B at a Si site of the coincidence interface joining the (110) face of tetragonal MoSi2 to the (110) face of bcc Ta, 1.06 nm² of interface per solute atom, supercell with 3:7 surface cells, rotation angle 24.7°, in-plane strains in Ta of 1.4% and -3.1% by DFT-r2SCAN (remark: not checked against measurements; an idealized interface, with no sites tried inside the Ta; the conductor would break within itself first) → FS segregation energy from bulk MoSi2 substitution to the Ta fracture surface (negative = bound) -0.73 eV
Ti substituting for Si at the coincidence interface of tetragonal MoSi2(110) with Si-terminated 3C-SiC(111), solute coverage 1 atom per 0.71 nm², 4:9 coincidence cell, 0.1° rotation, SiC strained -2% and -2.3% by DFT-r2SCAN (remark: not checked against measurements; an idealized interface, with no sites tried inside the SiC; includes a transfer of charge that parted faces wouldn't have) → solute energy on the SiC fracture surface minus that on a substitutional site in bulk MoSi2 0.09 eV